Relaxed structures from a DFT study of Al on Zn's site at the threading screw (c-type) dislocation in ZnO (P63mc)

They can include metastable forms and reference structures, such as a clean host or a free molecule. Learned potentials proposed many of the starting structures, and made any amorphous part.

Carriers that the clean core traps (336 O and 336 Zn atoms, charge -1), relaxed in r2SCAN:
672
Lattice="17.7143 -19.567 2.6031 20.9673 19.567 -2.603 0 0 10.4225" pbc="T T T"
O 27.647 12.123 -1.485
O 18.047 12.106 -1.395
O 16.454 14.872 -1.388
O 21.232 12.128 -1.262
O 24.445 12.13 -1.292
O 19.616 14.961 -1.157
Zn 14.754 10.241 -1.063
O 22.836 14.952 -1.098
Zn 16.395 7.48 -0.852
Zn 27.698 10.242 -0.908
Zn 16.376 12.987 -0.855
Zn 26.091 7.433 -0.773
Zn 18.004 10.238 -0.789
O 21.215 17.766 -0.834
Zn 19.613 7.438 -0.665
Zn 21.228 10.247 -0.673
Zn 24.466 10.246 -0.712
Zn 26.087 13.044 -0.7
Zn 17.994 4.652 -0.577
Zn 22.855 7.443 -0.638
Zn 22.843 13.046 -0.592
Zn 19.604 13.056 -0.645
Zn 24.496 4.639 -0.532
Zn 21.238 4.653 -0.475
Zn 17.961 15.85 -0.549
Zn 21.215 15.839 -0.401
Zn 19.631 1.879 -0.231
Zn 22.878 1.873 -0.221
O 5.119 4.65 -0.106
O 32.282 1.887 0.007
Zn 24.446 -0.892 0.131
Zn 1.86 0.902 0.098
Zn 5.105 0.892 0.099
Zn 37.282 0.896 0.137
O 8.299 4.772 0.091
Zn 14.6 -0.886 0.188
Zn 8.306 0.848 0.194
Zn 33.938 0.889 0.246
O 9.764 2.125 0.176
O 34.024 4.656 0.227
Zn 27.647 -0.847 0.252
O 9.99 7.456 0.424
Zn 16.348 -3.661 0.524
Zn 6.721 3.665 0.505
O 11.454 -4.642 0.621
Zn 26.058 -3.664 0.556
O 11.646 4.644 0.608
O 11.596 10.257 0.57
O 30.98 -4.647 0.691
O 30.801 4.649 0.706
Zn 30.872 -1.539 0.821
Zn 11.537 1.539 0.756
O 13.214 7.465 0.79
Zn 27.606 -6.574 0.949
Zn 13.13 -3.585 0.862
Zn 32.476 3.586 0.936
Zn 9.825 3.921 0.93
Zn 8.278 6.577 0.861
O 29.239 7.45 0.921
O 14.81 10.274 0.919
Zn 29.158 -3.921 1.002
O 8.276 -4.613 1.094
O 32.781 -1.993 1.15
O 13.445 1.993 1.084
O 14.835 4.695 1.141
O 16.427 7.47 1.126
O 27.629 10.246 1.07
O 16.4 13.109 1.12
Zn 11.564 -6.495 1.247
O 9.953 -1.713 1.204
O 27.624 4.617 1.17
Zn 11.538 6.523 1.222
O 26.028 7.439 1.203
O 18.02 10.282 1.188
Zn 30.867 -6.519 1.326
O 29.296 1.718 1.273
O 19.614 7.439 1.314
O 22.826 7.443 1.342
O 21.22 10.27 1.306
O 24.428 10.271 1.267
O 19.613 13.105 1.334
O 26.034 13.091 1.281
Zn 9.949 -9.321 1.386
O 5.095 -4.615 1.408
O 17.996 4.61 1.404
Zn 30.917 6.494 1.354
Zn 13.139 9.337 1.388
O 22.822 13.088 1.386
O 17.989 15.925 1.429
Zn 9.97 -3.69 1.512
O 21.217 4.617 1.506
O 24.441 4.616 1.451
Zn 29.301 9.314 1.543
Zn 8.347 -6.51 1.618
O 6.706 -1.81 1.583
O 26.051 1.812 1.633
Zn 29.317 3.693 1.588
Zn 14.734 12.139 1.551
O 21.208 15.896 1.577
Zn 32.483 -3.822 1.734
O 3.489 -1.808 1.743
O 35.693 -1.765 1.716
O 16.357 1.769 1.666
Zn 13.148 3.825 1.658
Zn 27.694 6.509 1.713
Zn 14.755 6.586 1.658
Zn 16.366 9.349 1.707
O 19.595 1.805 1.751
O 22.835 1.809 1.762
Zn 26.062 9.309 1.807
Zn 17.969 12.144 1.836
Zn 27.662 12.083 1.754
Zn 16.308 14.964 1.804
Zn 17.974 6.518 1.906
Zn 19.595 9.323 1.894
Zn 22.832 9.324 1.932
Zn 24.447 12.123 1.938
Zn 6.754 -3.741 2.008
Zn 16.337 3.722 1.998
Zn 21.216 6.524 2.013
Zn 24.456 6.521 1.958
Zn 21.204 12.127 1.968
O 17.93 -0.994 2.088
O 21.205 -0.981 2.081
O 24.468 -0.985 2.12
O 1.86 0.983 2.081
O 5.126 0.985 2.087
O 37.269 0.998 2.122
Zn 26.095 3.742 2.065
Zn 19.562 14.934 2.076
Zn 22.82 14.913 2.131
Zn 3.5 -3.734 2.175
O 14.566 -1.05 2.223
O 8.351 1.014 2.195
Zn 19.588 3.733 2.182
Zn 22.839 3.733 2.197
O 27.69 -1.01 2.252
Zn 33.972 -0.955 2.348
Zn 8.261 -0.925 2.278
Zn 11.064 -0.643 2.26
Zn 30.406 0.645 2.325
Zn 27.603 0.929 2.337
Zn 14.636 0.958 2.288
O 33.907 1.053 2.279
O 19.578 -14.916 2.44
O 19.579 -3.754 2.369
O 22.833 -3.753 2.392
Zn 5.117 -0.957 2.444
Zn 21.18 17.696 2.387
O 16.309 -14.918 2.531
O 16.325 -3.754 2.502
O 26.084 -3.754 2.547
Zn 1.874 -0.948 2.491
Zn 37.306 -0.941 2.492
Zn 17.965 0.946 2.458
Zn 21.213 0.949 2.491
Zn 24.457 0.956 2.477
O 6.747 3.756 2.495
O 17.957 -12.133 2.633
O 21.205 -12.122 2.604
O 19.585 -9.327 2.642
O 17.966 -6.53 2.613
O 21.204 -6.529 2.559
O 24.421 -12.083 2.726
O 22.817 -9.309 2.677
O 24.454 -6.535 2.661
O 11.544 1.121 2.701
O 14.714 -12.115 2.82
O 16.35 -9.339 2.758
O 14.726 -6.572 2.818
Zn 19.571 -1.83 2.802
Zn 22.827 -1.827 2.824
O 30.879 -1.121 2.764
Zn 3.491 1.827 2.807
O 8.347 6.566 2.838
O 26.07 -9.338 2.867
O 27.677 -6.562 2.926
O 13.08 -3.798 2.85
Zn 16.297 -1.807 2.854
Zn 6.714 1.825 2.917
Zn 35.64 1.808 2.903
O 9.949 3.849 2.882
O 32.427 3.8 2.924
Zn 17.96 -15.884 3.013
Zn 21.198 -15.889 2.996
O 13.101 -9.318 3.021
O 29.281 -3.848 2.954
Zn 26.05 -1.822 2.963
O 9.989 9.316 3.023
O 11.467 -12.113 3.129
Zn 17.976 -4.622 3.124
Zn 21.201 -4.624 3.067
Zn 5.096 4.631 3.115
Zn 14.725 -15.903 3.181
Zn 19.589 -13.087 3.185
Zn 22.806 -13.086 3.234
Zn 19.595 -7.445 3.231
O 11.49 -6.507 3.227
Zn 24.428 -4.627 3.154
Zn 9.817 1.918 3.222
O 11.6 6.494 3.205
Zn 16.361 -13.091 3.289
Zn 17.99 -10.279 3.304
Zn 21.2 -10.265 3.268
Zn 22.807 -7.429 3.262
O 30.926 -6.493 3.309
Zn 14.777 -4.673 3.32
Zn 29.152 -1.915 3.285
O 30.846 6.51 3.335
Zn 24.398 -10.235 3.391
O 9.881 -9.31 3.365
Zn 16.393 -7.461 3.353
Zn 26.008 -7.46 3.45
Zn 13.196 -1.934 3.411
Zn 8.252 4.68 3.396
Zn 34.127 4.669 3.393
O 13.206 9.292 3.368
Zn 13.141 -13.075 3.537
Zn 14.767 -10.26 3.489
Zn 27.581 -4.672 3.467
O 9.764 -3.837 3.481
Zn 32.54 1.935 3.476
O 29.245 9.316 3.523
O 14.817 12.11 3.527
Zn 27.641 -10.241 3.647
Zn 13.166 -7.45 3.649
O 8.247 -6.547 3.598
O 13.143 3.585 3.627
O 29.118 3.84 3.558
O 14.79 6.458 3.632
Zn 9.925 7.446 3.642
O 32.472 -3.582 3.702
O 27.606 6.552 3.694
O 16.411 9.287 3.684
O 27.629 12.111 3.733
Zn 11.551 -10.264 3.798
Zn 29.247 -7.431 3.756
Zn 11.544 -4.62 3.819
O 26.02 9.325 3.786
Zn 11.54 10.259 3.804
O 18.022 12.117 3.812
O 16.431 14.948 3.777
Zn 30.805 -4.631 3.943
Zn 11.476 4.639 3.861
Zn 30.896 4.619 3.906
O 18.003 6.464 3.885
O 24.423 6.479 3.939
O 19.62 9.292 3.872
O 22.827 9.305 3.912
O 21.225 12.127 3.948
O 24.436 12.144 3.918
Zn 9.949 -7.454 4.015
O 6.674 -3.648 3.997
O 11.345 -1.379 3.972
O 30.694 1.373 4.04
O 16.376 3.645 3.976
O 21.217 6.482 3.991
Zn 13.123 7.44 4.038
O 26.027 3.65 4.055
Zn 29.305 7.447 4.136
O 19.612 14.95 4.06
O 22.837 14.956 4.112
O 3.459 -3.674 4.155
O 19.595 3.676 4.16
O 22.813 3.674 4.176
Zn 14.75 10.245 4.15
O 8.174 -0.792 4.259
O 33.949 -0.833 4.348
O 14.619 0.84 4.288
O 27.525 0.792 4.318
Zn 12.779 1.725 4.345
Zn 14.691 4.609 4.333
Zn 27.685 10.231 4.311
Zn 16.359 13.056 4.32
Zn 8.27 -4.761 4.375
Zn 9.555 -2.141 4.351
Zn 32.109 -1.72 4.414
O 5.052 -0.878 4.423
O 17.942 0.889 4.434
Zn 28.903 2.139 4.417
Zn 16.351 7.433 4.354
Zn 26.043 7.479 4.445
Zn 17.977 10.242 4.411
O 21.22 17.76 4.37
O 1.84 -0.89 4.47
O 37.273 -0.883 4.469
O 21.19 0.892 4.47
O 24.403 0.876 4.457
Zn 27.62 4.758 4.452
Zn 19.585 7.439 4.541
Zn 21.211 10.246 4.538
Zn 24.444 10.265 4.501
Zn 26.08 13.056 4.512
Zn 5.096 -4.653 4.634
Zn 17.942 4.639 4.636
Zn 22.828 7.45 4.575
Zn 19.592 13.044 4.564
Zn 22.832 13.051 4.62
Zn 21.201 4.656 4.735
Zn 24.443 4.652 4.679
Zn 17.959 15.827 4.672
O 16.356 -1.875 4.843
O 19.603 -1.874 4.784
O 22.866 -1.877 4.806
Zn 35.581 -1.848 4.847
O 3.518 1.874 4.789
Zn 16.247 1.855 4.797
Zn 21.214 15.836 4.804
Zn 6.671 -1.871 4.904
O 26.161 -1.867 4.949
O 6.814 1.863 4.901
O 35.691 1.883 4.892
O 17.955 -15.808 4.993
O 21.21 -15.816 4.976
O 21.227 -4.649 5.047
Zn 3.46 -1.879 4.98
Zn 19.558 1.875 4.972
Zn 22.805 1.878 4.998
Zn 26.016 1.87 4.955
O 17.971 -4.647 5.103
O 24.495 -4.648 5.138
O 5.15 4.642 5.098
O 14.702 -15.81 5.16
O 19.595 -13.036 5.164
O 22.833 -13.03 5.215
O 21.218 -10.236 5.248
O 19.6 -7.443 5.211
O 22.847 -7.431 5.241
O 29.488 -1.887 5.217
O 10.142 1.882 5.154
O 16.345 -13.035 5.268
O 17.986 -10.257 5.282
O 16.383 -7.482 5.33
O 14.792 -4.768 5.3
Zn 17.985 -0.889 5.309
Zn 21.23 -0.9 5.308
Zn 24.489 -0.895 5.348
Zn 1.886 0.901 5.309
Zn 5.146 0.893 5.315
Zn 37.325 0.895 5.343
Zn 17.949 -17.733 5.423
O 24.452 -10.225 5.368
O 26.09 -7.452 5.427
O 27.748 -4.657 5.437
O 13.326 -2.121 5.386
Zn 14.784 -0.844 5.404
Zn 8.489 0.886 5.399
O 8.407 4.65 5.366
O 34.134 4.782 5.374
O 13.109 -12.995 5.512
O 14.732 -10.228 5.468
Zn 27.833 -0.889 5.458
Zn 34.123 0.851 5.464
O 32.669 2.134 5.452
O 13.101 -7.451 5.633
Zn 19.606 -3.675 5.603
Zn 22.844 -3.681 5.62
O 10.004 7.444 5.622
Zn 19.588 -14.941 5.672
O 29.338 -7.458 5.737
Zn 16.369 -3.661 5.714
Zn 6.742 3.661 5.735
Zn 16.358 -14.945 5.769
Zn 21.202 -12.118 5.836
O 11.494 -10.251 5.78
Zn 17.997 -6.478 5.839
Zn 21.214 -6.478 5.793
O 11.445 -4.638 5.817
Zn 26.079 -3.663 5.789
O 11.634 4.641 5.834
O 11.598 10.246 5.784
Zn 17.99 -12.137 5.866
Zn 19.601 -9.3 5.874
Zn 22.81 -9.284 5.914
Zn 24.444 -6.474 5.897
O 30.971 -4.651 5.917
O 30.791 4.654 5.904
Zn 14.78 -12.112 6.04
Zn 24.397 -12.097 5.973
Zn 16.403 -9.331 5.992
O 9.877 -7.455 5.998
Zn 11.553 -1.535 5.966
Zn 30.899 1.543 6.033
O 13.202 7.44 6.014
Zn 26.038 -9.306 6.098
Zn 14.813 -6.573 6.07
Zn 27.664 -6.493 6.145
Zn 13.266 -3.916 6.139
Zn 29.296 -3.587 6.147
Zn 9.958 3.585 6.074
Zn 8.332 6.492 6.056
O 29.23 7.479 6.119
O 14.81 10.248 6.128
Zn 13.164 -9.323 6.25
Zn 32.612 3.925 6.215
O 9.645 -1.988 6.295
O 14.813 4.612 6.306
O 16.411 7.436 6.331
O 27.644 10.289 6.29
O 16.45 13.014 6.3
Zn 11.558 -12.128 6.371
Zn 11.553 -6.518 6.43
O 8.255 -4.689 6.351
O 13.137 1.714 6.415
O 28.991 1.997 6.361
O 27.604 4.702 6.427
O 26.017 7.477 6.423
O 18.03 10.235 6.389
O 32.474 -1.717 6.483
Zn 11.523 6.494 6.459
Zn 30.903 6.526 6.54
O 19.62 7.426 6.521
O 21.228 10.264 6.517
O 24.43 10.286 6.48
O 19.631 13.087 6.545
O 26.053 13.108 6.492
Zn 9.952 -9.328 6.594
Zn 30.855 -6.496 6.564
O 5.092 -4.602 6.614
O 17.996 4.613 6.62
O 22.83 7.442 6.554
Zn 13.139 9.316 6.597
O 22.837 13.091 6.598
Zn 13.119 3.691 6.723
O 21.225 4.613 6.716
O 24.444 4.613 6.659
Zn 14.752 12.116 6.742
O 18.029 15.918 6.662
Zn 32.454 -3.692 6.799
O 35.719 -1.811 6.844
O 16.385 1.811 6.795
Zn 14.742 6.509 6.831
Zn 29.309 9.34 6.756
O 21.242 15.895 6.784
Zn 8.336 -6.579 6.867
Zn 9.943 -3.821 6.869
O 6.733 -1.764 6.877
O 26.08 1.77 6.928
Zn 29.289 3.826 6.946
Zn 16.365 9.317 6.907
O 3.494 -1.801 6.962
O 19.603 1.809 6.955
O 22.844 1.804 6.98
Zn 27.684 6.587 6.962
Zn 26.073 9.35 7.027
Zn 18.011 12.082 7.049
Zn 17.974 6.521 7.115
Zn 19.611 9.305 7.106
Zn 22.844 9.323 7.144
Zn 16.437 14.807 7.059
Zn 6.753 -3.717 7.208
Zn 16.337 3.741 7.219
Zn 21.223 6.518 7.224
Zn 24.461 6.519 7.171
Zn 21.227 12.119 7.181
Zn 24.469 12.138 7.151
O 17.966 -0.983 7.298
O 21.231 -0.981 7.292
O 24.503 -0.996 7.332
O 1.883 0.984 7.292
O 5.158 0.997 7.3
O 37.302 0.988 7.331
Zn 26.098 3.721 7.266
Zn 19.613 14.914 7.285
Zn 22.855 14.916 7.343
O 17.97 -17.686 7.405
Zn 3.5 -3.729 7.392
O 14.74 -1.012 7.406
O 8.523 1.053 7.434
Zn 19.593 3.734 7.387
Zn 22.847 3.73 7.414
O 27.865 -1.05 7.491
Zn 8.455 -0.955 7.5
Zn 34.168 -0.927 7.548
Zn 31.366 -0.643 7.537
Zn 12.026 0.645 7.471
Zn 14.83 0.927 7.489
O 34.08 1.013 7.464
O 22.851 -3.758 7.601
O 19.599 -3.75 7.583
Zn 27.799 0.958 7.56
Zn 21.251 17.691 7.606
O 16.341 -14.911 7.749
O 19.599 -14.917 7.652
O 16.345 -3.753 7.705
Zn 37.313 -0.954 7.688
Zn 1.875 -0.947 7.703
Zn 5.124 -0.943 7.669
Zn 21.218 0.95 7.703
Zn 24.467 0.943 7.703
Zn 17.974 0.958 7.655
O 6.763 3.755 7.714
O 17.976 -12.129 7.845
O 21.224 -12.128 7.816
O 17.979 -6.53 7.82
O 21.217 -6.534 7.772
O 26.103 -3.756 7.767
O 24.463 -12.127 7.948
O 19.598 -9.329 7.854
O 22.836 -9.325 7.891
O 24.463 -6.534 7.875
O 11.547 -1.119 7.912
O 14.755 -12.069 8.019
O 16.37 -9.324 7.97
O 14.747 -6.56 8.047
Zn 19.601 -1.825 8.018
Zn 22.856 -1.833 8.03
O 30.892 1.123 7.976
Zn 3.516 1.832 8.014
O 8.36 6.57 8.032
O 26.078 -9.345 8.075
O 27.696 -6.574 8.119
O 13.143 -3.845 8.092
O 29.344 -3.8 8.135
Zn 16.378 -1.821 8.127
Zn 26.132 -1.807 8.114
Zn 6.793 1.808 8.066
O 10.009 3.798 8.062
Zn 17.982 -15.885 8.226
Zn 21.22 -15.889 8.205
O 13.107 -9.306 8.23
Zn 35.72 1.825 8.175
O 32.489 3.851 8.167
O 9.982 9.312 8.235
Zn 17.998 -4.625 8.324
Zn 21.22 -4.628 8.278
Zn 5.111 4.62 8.336
Zn 14.745 -15.9 8.372
Zn 19.604 -13.088 8.398
Zn 22.823 -13.096 8.45
O 11.481 -12.096 8.355
Zn 19.607 -7.447 8.442
O 11.491 -6.487 8.413
Zn 24.448 -4.623 8.376
Zn 13.274 -1.914 8.433
O 11.598 6.505 8.44
Zn 16.376 -13.082 8.495
Zn 18.002 -10.277 8.518
Zn 21.212 -10.27 8.48
Zn 22.821 -7.44 8.472
O 30.926 -6.511 8.545
Zn 32.618 1.918 8.498
Zn 8.312 4.671 8.533
O 30.844 6.499 8.522
Zn 24.42 -10.266 8.596
O 9.885 -9.281 8.575
Zn 16.415 -7.456 8.58
Zn 26.026 -7.461 8.647
Zn 14.84 -4.674 8.606
Zn 27.645 -4.671 8.603
Zn 9.893 1.935 8.623
O 13.207 9.304 8.577
Zn 14.784 -10.227 8.706
Zn 29.231 -1.935 8.687
O 13.324 3.837 8.694
Zn 34.189 4.677 8.679
O 29.249 9.301 8.734
O 14.828 12.101 8.725
Zn 13.196 -12.988 8.766
O 8.3 -6.452 8.842
O 32.654 -3.84 8.768
O 9.947 -3.581 8.838
O 14.842 6.546 8.812
Zn 27.643 -10.26 8.856
Zn 13.168 -7.436 8.85
O 29.298 3.586 8.914
O 27.658 6.464 8.936
Zn 9.921 7.444 8.863
O 16.431 9.318 8.888
Zn 11.553 -10.239 9.013
Zn 29.247 -7.443 8.976
Zn 11.545 4.619 9.032
O 26.044 9.296 9.003
Zn 11.535 10.249 9.013
Zn 11.615 -4.633 9.071
Zn 30.876 -4.619 9.116
O 18.024 6.475 9.097
O 24.446 6.468 9.149
O 19.638 9.289 9.085
O 22.84 9.3 9.123
Zn 9.969 -7.43 9.248
O 6.714 -3.641 9.186
O 11.743 1.38 9.184
O 16.416 3.649 9.209
O 26.069 3.646 9.244
Zn 30.965 4.636 9.156
O 21.238 6.478 9.203
Zn 13.139 7.449 9.229
O 31.078 -1.375 9.25
O 3.494 -3.672 9.371
O 19.632 3.675 9.367
O 22.851 3.674 9.392
Zn 29.322 7.436 9.367
Zn 8.4 -4.603 9.543
O 8.472 -0.835 9.5
O 34.246 -0.791 9.529
O 14.915 0.793 9.471
Zn 6.739 -7.424 9.563
Zn 32.869 -2.14 9.629
Zn 10.312 -1.721 9.557
O 5.148 -0.886 9.646
O 27.822 0.837 9.559
O 18.038 0.879 9.634
Zn 29.662 1.724 9.626
Zn 13.535 2.141 9.563
Zn 27.749 4.608 9.619
Zn 14.819 4.76 9.588
O 1.899 -0.889 9.682
O 37.368 -0.874 9.668
O 21.251 0.892 9.682
O 24.499 0.886 9.68
Zn 5.148 -4.633 9.847
Zn 6.843 -1.85 10.008
O 19.572 -1.873 9.999
O 22.834 -1.879 10.012
O 3.487 1.877 9.996
O 16.276 -1.862 10.112
O 26.08 -1.88 10.102
O 6.735 1.878 10.055
Zn 16.419 1.872 10.116
Zn 26.19 1.852 10.059
O 17.968 -15.811 10.207
O 21.22 -15.811 10.185
Zn 3.532 -1.872 10.183
Zn 35.755 -1.868 10.166
O 35.611 1.867 10.16
O 17.94 -4.641 10.308
O 21.205 -4.648 10.258
O 14.718 -15.809 10.363
O 19.591 -13.031 10.376
O 22.83 -13.04 10.428
O 19.58 -7.438 10.422
O 24.463 -4.654 10.356
O 12.946 -1.881 10.364
O 16.346 -13.026 10.477
O 17.968 -10.239 10.497
O 21.207 -10.238 10.459
O 22.827 -7.437 10.45
Zn 17.943 -0.891 10.526
Zn 21.204 -0.9 10.52
Zn 17.975 -17.736 10.639
O 24.435 -10.243 10.572
O 26.047 -7.495 10.625
O 16.34 -7.438 10.555
O 27.636 -4.777 10.584
O 14.682 -4.649 10.576
O 13.126 -12.999 10.742
O 14.727 -10.219 10.684
O 29.102 -2.13 10.663
O 13.084 -7.443 10.83
Zn 19.583 -3.677 10.812
Zn 22.822 -3.68 10.833
Zn 19.599 -14.937 10.882
Zn 16.374 -14.935 10.97
Zn 21.204 -12.12 11.048
O 11.491 -10.247 10.99
O 29.321 -7.461 10.96
Zn 21.2 -6.478 11.003
Zn 17.989 -12.124 11.076
Zn 19.594 -9.296 11.086
Zn 22.804 -9.29 11.12
Zn 17.982 -6.47 11.057
Zn 24.426 -6.482 11.101
Zn 24.403 -12.116 11.171
Zn 16.387 -9.297 11.205
O 9.886 -7.445 11.224
Zn 14.793 -12.097 11.266
Zn 26.017 -9.338 11.309
Zn 14.756 -6.491 11.266
Zn 13.159 -9.306 11.463
Zn 11.555 -12.127 11.571
O 17.938 -17.688 12.621
